Simulation summary

MACE-MPA-0 (machine-learned potential) gives FePt2Ni in P4/mmm (-0.5% uniaxial strain along [100]) a V/N of 13.8 Å^3/atom.

EAM (force field) predicts that Fe5Pt4Ni4 in I4/m (at 8 GPa) has a V/N of 11.4 Å^3/atom.

PBEsol predicts that Cu3AuS2 in R32 (+3% uniaxial strain along [0001]) has a V/N of 18.5 Å^3/atom.

r2SCAN gives AlFe3 in Fm-3m (-2% biaxial strain in the (111) plane) (remark: doubtful) a V/N of 11.8 Å^3/atom.